{"compound": "orthorhombic YCd₃", "space_group": "#63", "method": "DFT-r2SCAN", "interband ε_2 at 0.5 eV": 64, "interband ε_2 at 0.75 eV": 44, "interband ε_2 at 1 eV": 33, "interband ε_2 at 1.25 eV": 31, "interband ε_2 at 1.5 eV": 24, "interband ε_2 at 2 eV": 14}
{"compound": "Ba3Ge2Bi3", "space_group": "C2/m", "method": "r²SCAN+rVV10", "interband ε_2 at 0.5 eV": 52, "interband ε_2 at 0.75 eV": 24, "interband ε_2 at 1 eV": 18, "interband ε_2 at 1.25 eV": 17, "interband ε_2 at 1.5 eV": 14, "interband ε_2 at 2 eV": 13}
{"compound": "trigonal Cd₂OS", "space_group": "#156", "method": "DFT-r2SCAN", "interband ε_2 at 3 eV": 1.7, "interband ε_2 at 5 eV": 3.3}
{"compound": "cubic Mg₂PtCu", "space_group": "#225", "method": "DFT-r2SCAN", "interband ε_2 at 0.5 eV": 38, "interband ε_2 at 0.75 eV": 43, "interband ε_2 at 1 eV": 35, "interband ε_2 at 1.25 eV": 21, "interband ε_2 at 1.5 eV": 9.4, "interband ε_2 at 2 eV": 7.9}
{"compound": "orthorhombic Ti₅NbRu₆", "space_group": "#71", "method": "DFT-r2SCAN", "interband ε_2 at 3 eV": 29, "interband ε_2 at 5 eV": 15}
{"compound": "orthorhombic Pd₂Ag₅Al", "space_group": "#55", "method": "DFT-r2SCAN", "interband ε_2 at 3 eV": 6.9, "interband ε_2 at 5 eV": 4.8}
{"compound": "Mg3AuIn", "space_group": "Pm-3m", "method": "DFT-r2SCAN", "interband ε_2 at 3 eV": 9.4, "interband ε_2 at 5 eV": 2.1}
{"compound": "tetragonal Rh₃Ir₂Pt", "space_group": "#123", "method": "DFT-r2SCAN", "interband ε_2 at 3 eV": 16, "interband ε_2 at 5 eV": 4.1}
{"compound": "tetragonal Ca₄ScZn₅", "space_group": "#123", "method": "DFT-r2SCAN", "interband ε_2 at 0.5 eV": 70, "interband ε_2 at 0.75 eV": 27, "interband ε_2 at 1 eV": 14, "interband ε_2 at 1.25 eV": 11, "interband ε_2 at 1.5 eV": 9.0, "interband ε_2 at 2 eV": 7.9}
{"compound": "tetragonal Y₃MgAg₄", "space_group": "#123", "method": "DFT-r2SCAN", "interband ε_2 at 3 eV": 7.4, "interband ε_2 at 5 eV": 5.7}
{"compound": "monoclinic Sn₅GeSe₆", "space_group": "#12", "method": "r²SCAN+rVV10", "interband ε_2 at 3 eV": 20, "interband ε_2 at 5 eV": 4.0}
{"compound": "cubic SrAg₃O₄", "space_group": "#223", "method": "DFT-r2SCAN", "interband ε_2 at 3 eV": 5.2, "interband ε_2 at 5 eV": 4.7}